TmPt4In in F-43m; r2SCAN; ΔHf -0.87 eV atom⁻¹
Rb2NbVCl6 in P-3m1; r²SCAN+U+rVV10; ΔHf -1.79 eV atom⁻¹
Mn3Ru3GeAs2 in P-62m; r2SCAN; ΔHf -0.40 eV atom⁻¹
Ca2FeF6 in P-3m1; PBEsol+U+V; d character of the VBM (PBEsol+U+V) 89 %; mean Hubbard parameter U from linear-response calculations 6.32 eV; metal–ligand Hubbard ⟨V⟩ (LR) 0.97 eV
CsKFe2S4 in P2/c; r2SCAN; highest magnetic moment on any atom 3.28 μB; saturation magnetic polarisation Js 0.00 T; E(lowest non-FM order) − E(FM) -577 meV per magnetic atom
Y3Mg2Cu3Tl in Amm2; r2SCAN; ρ 6.17 g/cm3; energy above the convex hull of competing phases 39 meV/atom; atomization energy per atom 3.55 eV atom⁻¹; D(EF) 0.65 per eV per atom
Tl3VSe4 in I-43m; r2SCAN; mean atomic volume 29.9 Å³ per atom
YbAsO4 in Cmcm; the free ion's multiplets; 300 K effective moment of the f-block ion in the free-ion limit 4.5 μB
LiFeF4 in Pbcn; HSE06; magnetic moment 0.00 Bohr magnetons per atom
Li2PrZn4 in I4/mmm; r2SCAN (remark: 4f moments left out); magnetic moment 0.00 Bohr magnetons per atom
NaPd4P2 in P42/mnm; PBEsol; ρ 7.86 g/cm3; D(EF) 0.32 per eV per atom
Fe2Hf3Ta2O13 in P1; PBE; highest magnetic moment on any atom 3.18 μB; saturation magnetic polarisation Js 0.00 T; E(lowest non-FM order) − E(FM) -40 meV per magnetic atom
ZrBr in P-6m2; r²SCAN+rVV10; magnetic moment 0.00 Bohr magnetons per atom
YCo2Si5 in P4mm; r2SCAN; magnetic moment 0.00 Bohr magnetons per atom
SnSb2Te4 in R-3m; r²SCAN+rVV10; ρ 6.37 g/cm3; energy above the convex hull of competing phases 0 meV/atom; atomization energy per atom 2.90 eV atom⁻¹; vs observed: density 6.493 g/cm³ (trigonal, calculated from lattice parameters)
URe4B4 in P42/nmc; r2SCAN; ΔHf -0.23 eV atom⁻¹
MgMnV2O6 in P1; r²SCAN+U; ΔHf -2.53 eV atom⁻¹
Re3S2Br5 in R3; r²SCAN+rVV10; energy above the convex hull of competing phases 12 meV/atom
OsOF3 in Cc; r²SCAN+rVV10; mean atomic volume 12.2 Å³ per atom
LiNiAl2 in Fm-3m; PBE; magnetic moment 0.00 Bohr magnetons per atom
K2TlScF6 in F-43m; r²SCAN0; calculated electronic band gap 7.96 eV
Mo4H3 in P3m1; r2SCAN; mean atomic volume 9.7 Å³ per atom
NaCuTiS3 in Cmcm; r2SCAN; ρ 3.53 g/cm3; energy above the convex hull of competing phases 24 meV/atom; atomization energy per atom 4.31 eV atom⁻¹; D(EF) 0.06 per eV per atom
K2HfCl6 in P21/c; r2SCAN; ΔHf -2.27 eV atom⁻¹; vs observed: K2HfCl6 (Fm-3m): formation enthalpy -1957 kJ/mol (298 K)
Cs2Mg5Pb3 in I4/mmm; r2SCAN; ΔHf -0.24 eV atom⁻¹
KCoO3 in Pm-3m; r2SCAN; E(lowest non-FM order) − E(FM) 213 meV per magnetic atom
Sr3Be3W2O12 in Ia-3d; r2SCAN; ΔHf -2.82 eV atom⁻¹
CaNi(SeO3)2 in P21/m; r²SCAN+U; magnetic moment 0.00 Bohr magnetons per atom
CsOsTeO6 in P4122; r²SCAN+rVV10; ρ 6.91 g/cm3; energy above the convex hull of competing phases -30 meV/atom; atomization energy per atom 4.62 eV atom⁻¹
HfNiOsB in Pmma; r2SCAN; ρ 14.67 g/cm3; energy above the convex hull of competing phases -37 meV/atom; atomization energy per atom 7.00 eV atom⁻¹; D(EF) 0.32 per eV per atom
TiCoBi in F-43m; r2SCAN; mean atomic volume 17.9 Å³ per atom
LiAcF4 in I41/a; r²SCAN+rVV10; calculated electronic band gap 7.88 eV